1. rhombohedral K4CdAsP in R3m: PET-OMat-S (machine-learned potential) Voigt–Reuss–Hill shear modulus 7.38 GPa, isotropic Young's modulus in the Voigt–Reuss–Hill (VRH) scheme 19.09 GPa, frequency of the highest optical mode at Γ in the computed cell 315.1 cm⁻¹, K4CdP2–K4CdAs2 mixing energy (R-3m endmembers as reference) 1.003 meV per atom, Voigt-Reuss-Hill Poisson ratio ν_VRH 0.292, aggregate compressional wave velocity VP 3.288 km/s
2. monoclinic LiSbSe2 in P21/m: PET-OMat-S (machine-learned potential) (remark: doubtful) Voigt–Reuss–Hill shear modulus 16.59 GPa, isotropic Young's modulus in the Voigt–Reuss–Hill (VRH) scheme 43.27 GPa, frequency of the highest optical mode at Γ in the computed cell 225.2 cm⁻¹, Voigt-Reuss-Hill Poisson ratio ν_VRH 0.304, aggregate compressional wave velocity VP 3.460 km/s, polycrystalline shear wave velocity 1.836 km/s
3. rhombohedral Mg2SnSiO6 in R3: PBEsol Voigt–Reuss–Hill shear modulus 96.82 GPa, isotropic Young's modulus in the Voigt–Reuss–Hill (VRH) scheme 243.6 GPa, frequency of the highest optical mode at Γ in the computed cell 692.2 cm⁻¹, MgSiO3–MgSnO3 mixing energy (R-3 endmembers as reference) 32.40 meV per atom, Voigt-Reuss-Hill Poisson ratio ν_VRH 0.258, aggregate compressional wave velocity VP 7.833 km/s
4. Ta6In5 in P63/mmc: SevenNet-0 (machine-learned potential) Voigt–Reuss–Hill shear modulus 30.05 GPa, isotropic Young's modulus in the Voigt–Reuss–Hill (VRH) scheme 83.37 GPa, second-order elastic constant C11 165.6 GPa, second-order elastic constant C12 100.7 GPa, second-order elastic constant C13 94.22 GPa, second-order elastic constant C33 204.4 GPa
5. trigonal BaCd2CTe in P3m1: PBE (remark: doubtful) Voigt–Reuss–Hill shear modulus 20.30 GPa, isotropic Young's modulus in the Voigt–Reuss–Hill (VRH) scheme 52.73 GPa, second-order elastic constant C11 63.69 GPa, second-order elastic constant C12 34.94 GPa, second-order elastic constant C13 28.63 GPa, second-order elastic constant C33 81.95 GPa
6. monoclinic Ta3Ge2Si4 in C2: MACE-MPA-0 (machine-learned potential) Voigt–Reuss–Hill shear modulus 141.7 GPa, isotropic Young's modulus in the Voigt–Reuss–Hill (VRH) scheme 350.7 GPa, Voigt-Reuss-Hill Poisson ratio ν_VRH 0.238, aggregate compressional wave velocity VP 6.458 km/s, polycrystalline shear wave velocity 3.789 km/s, Debye temperature from elastic wave velocities 507.5 K
7. orthorhombic In2GaAlSb2As2 in Pmm2: PBEsol (remark: doubtful) Voigt–Reuss–Hill shear modulus 26.90 GPa, isotropic Young's modulus in the Voigt–Reuss–Hill (VRH) scheme 69.14 GPa, Voigt-Reuss-Hill Poisson ratio ν_VRH 0.285, empirically predicted hardness HV 4.062 GPa, aggregate compressional wave velocity VP 4.130 km/s, polycrystalline shear wave velocity 2.265 km/s
8. In3GaSbN3 in Pm: PET-OMat-S (machine-learned potential) Voigt–Reuss–Hill shear modulus 32.27 GPa, isotropic Young's modulus in the Voigt–Reuss–Hill (VRH) scheme 84.35 GPa, frequency of the highest optical mode at Γ in the computed cell 586.0 cm⁻¹
9. orthorhombic Pd5PtGe3 in Amm2: PET-OMAD-S (machine-learned potential) Voigt–Reuss–Hill shear modulus 37.31 GPa, isotropic Young's modulus in the Voigt–Reuss–Hill (VRH) scheme 104.4 GPa, frequency of the highest optical mode at Γ in the computed cell 243.7 cm⁻¹, Pd2Ge–Pt2Ge mixing energy (P-62m endmembers as reference) -0.031 meV per atom
10. MgZnAl4Se8 in F-43m: SevenNet-l3i5 (machine-learned potential) Voigt–Reuss–Hill shear modulus 26.84 GPa, isotropic Young's modulus in the Voigt–Reuss–Hill (VRH) scheme 71.06 GPa, frequency of the highest optical mode at Γ in the computed cell 379.3 cm⁻¹, ZnAl2Se4–MgAl2Se4 mixing energy (Fd-3m endmembers as reference) -0.080 meV per atom, Voigt-Reuss-Hill Poisson ratio ν_VRH 0.324, aggregate compressional wave velocity VP 4.833 km/s
11. SnGeO4 in Immm: PBE Voigt–Reuss–Hill shear modulus 93.80 GPa, isotropic Young's modulus in the Voigt–Reuss–Hill (VRH) scheme 239.5 GPa, Voigt-Reuss-Hill Poisson ratio ν_VRH 0.277, aggregate compressional wave velocity VP 6.933 km/s, polycrystalline shear wave velocity 3.852 km/s, Debye temperature from elastic wave velocities 571.3 K
12. trigonal LiCrPBr in P3m1: SevenNet-l3i5 (machine-learned potential) Voigt–Reuss–Hill shear modulus 21.84 GPa, isotropic Young's modulus in the Voigt–Reuss–Hill (VRH) scheme 55.78 GPa, second-order elastic constant C11 82.45 GPa, second-order elastic constant C12 28.34 GPa, second-order elastic constant C13 17.18 GPa, second-order elastic constant C33 85.20 GPa
13. orthorhombic Na2PdAs2 in Cmcm: PET-MAD-S 1.6+D3(BJ) (machine-learned potential) Voigt–Reuss–Hill shear modulus 12.65 GPa, isotropic Young's modulus in the Voigt–Reuss–Hill (VRH) scheme 33.43 GPa, Voigt-Reuss-Hill Poisson ratio ν_VRH 0.322, aggregate compressional wave velocity VP 3.212 km/s, polycrystalline shear wave velocity 1.647 km/s, Debye temperature from elastic wave velocities 197.4 K
14. monoclinic In2Ga2SSe3 in Cm: PET-OMAD-S+D3(BJ) (machine-learned potential) Voigt–Reuss–Hill shear modulus 20.26 GPa, isotropic Young's modulus in the Voigt–Reuss–Hill (VRH) scheme 51.33 GPa
15. Ta3Ge4Si2 in C222: SevenNet-l3i5 (machine-learned potential) Voigt–Reuss–Hill shear modulus 76.70 GPa, isotropic Young's modulus in the Voigt–Reuss–Hill (VRH) scheme 197.7 GPa, Voigt-Reuss-Hill Poisson ratio ν_VRH 0.289, aggregate compressional wave velocity VP 5.003 km/s, polycrystalline shear wave velocity 2.727 km/s, Debye temperature from elastic wave velocities 360.0 K
16. In3Al3N4P2 in P3m1: MACE-MPA-0 (machine-learned potential) Voigt–Reuss–Hill shear modulus 45.92 GPa, isotropic Young's modulus in the Voigt–Reuss–Hill (VRH) scheme 120.8 GPa, second-order elastic constant C11 153.2 GPa, second-order elastic constant C12 68.89 GPa, second-order elastic constant C13 81.94 GPa, second-order elastic constant C33 234.1 GPa